First-principles data

We ran HSE06 on monoclinic manganese iron cobalt germanide (MnFe5CoGe) (space group #6) and found that its net magnetic moment μ is 2.35 μ_B/atom. When rhombohedral titanium vanadium chromium nitride (Ti3VCrN5) (space group #160) (biaxially strained by +2% in the (0001) plane) is calculated with r2SCAN, the net magnetic moment μ is 0.37 μ_B/atom. When Pr2O2S (space group P-3m1) is calculated with MS-B86bl (remark: doubtful: the cell isn't fully relaxed), the net magnetic moment μ is 0.80 μ_B/atom. When orthorhombic calcium iron oxide (Ca2FeO3) (space group #71) is calculated with vdW-DF2, the net magnetic moment μ is 0.33 μ_B/atom. We ran HSE06 on monoclinic RbGdSeS (space group #10) and found that its net magnetic moment μ is 1.75 μ_B/atom. When tetragonal MnFeCo6 intermetallic (space group #139) is calculated with HSE06, the net magnetic moment μ is 2.23 μ_B/atom. We ran rev-vdW-DF2 on monoclinic Fe3Pt intermetallic (space group #10) (in the unit cell of Fe3Ni) and found that its net magnetic moment μ is 1.88 μ_B/atom. Measurements on unstrained Fe3Pt (Cu3Au (L1_2) type, ordered, Pm-3m) find a saturation moment per atom of 2.2 μB (extrapolated to 0 K, magnetization). We ran PBEsol on rhombohedral cobalt zinc silicide (Co4ZnSi3) (space group #146) ((0001) biaxial strain, ε_∥ = -2.4%, ε_⊥ = 0) and found that its net magnetic moment μ is 0.13 μ_B/atom.